DFT results

| Crystal | Space group | System | Method | Unit-cell parameter a [angstrom] | Lattice constant b [angstrom] | Unit-cell parameter c [angstrom] | Mean dopant–neighbour distance over the 3 closest atoms [angstrom] | Change in average atomic volume [%] |
|---|---|---|---|---|---|---|---|---|
| Pt4S3Se4Te | P1, triclinic | N-for-S substitution (NS) (site 2 of 3), 1 out of 6 | r2SCAN+D3(BJ) | 3.672 | 6.346 | 10.94 | 2.206 | -3.607 |